First-principles data

Compound & Space group & Case & Theory & Formation energy [eV] \\
\hline
TiP2S6 & R3 & neutral S vacancy (site 1 of 2), 36-atom cell, from the pure elements & r2SCAN+D3(BJ) & 1.6 \\
MgZnGa4O8 & R3m & neutral O vacancy (next to 4 Ga), 28-atom cell, from the pure elements & PBEsol & 5.0 \\